Computed values

We ran PBEsol on a free-standing 2D crystal of WS₂ (in-plane εxx = εyy = +1.5%) and found that its CBM depth below vacuum is 4.08 eV.

We ran PBEsol on GeZrO₄ (R3̄m, rhombohedral) and found that its θD^el is 495.5 K.

We ran MACE-MPA-0 (machine-learned potential) on GePb₂O₆ (C2, monoclinic) and found that its softest optical mode frequency at q = 0 (negative if unstable) is 65.07 1/cm.

We ran PBEsol on AuBe5-type ZrCu₅ and found that its average DOS within approximately ±0.2 eV of the Fermi level is 0.565 states/eV per atom.